crystal & system & method & remark & magnetic moment of the Co solute [μB] \\
\hline
(110)-twinned MnP-type NiSi with Si replaced by Co at the twin boundary & 1.47 solute atoms per nm² & GGA-PBEsol & - & 1.09 \\
Co substituting for Ni at the Σ5 (310)[001] symmetric tilt grain boundary in CsCl-type NiAl & 1.29 solute atoms per nm² & DFT-LDA & the solute's site lies off the boundary plane; the functionals differ on the solute's moment & 0.00 \\
Co substituting for Ru at the Σ3 (112)[1-10] symmetric tilt grain boundary in CsCl-type RuAl & 2.29 solute atoms per nm² & GGA-PBEsol & the functionals differ on the solute's moment & 0.93 \\
Co impurity at the hcp Ru (10-13)[1-210] symmetric tilt GB & substituting for Ru, 4.5 solute atoms per nm² & r²SCAN & the functionals differ on the solute's moment & 1.82 \\
Co at the Σ13 (510)[001] symmetric tilt grain boundary in fcc Cu & substituting for Cu, 1.02 solute atoms per nm² & DFT-LDA & - & 1.55 \\
Co at the Σ5 (310)[001] symmetric tilt grain boundary in fcc Rh & substituting for Rh, 4.38 solute atoms per nm² & GGA-PBEsol & the solute changed the boundary's structure & 1.67 \\
Co at the Σ7 (321)[-111] symmetric tilt grain boundary in bcc W & substituting for W, 2.66 solute atoms per nm² & DFT-LDA & the functionals differ on the solute's moment & 0.00 \\
θ-CuAl2 (101)[010] symmetric tilt grain boundary with Co replacing Al & 4.34 solute atoms per nm² & GGA-PBEsol & a lower structure of the clean boundary exists; the functionals differ on the solute's moment & 0.00 \\
Σ11 (113) symmetric tilt grain boundary about the [1-10] axis in fluorite CoSi2, with Co substituting for Si & 1.07 solute atoms per nm² & GGA-PBEsol & the functionals differ on the solute's moment & 0.00 \\
Co substituting for Si at the (011) twin boundary in C54 TiSi2 & 0.88 solute atoms per nm², with a the shortest axis and c the longest & GGA-PBEsol & the functionals differ on the solute's moment & 0.38 \\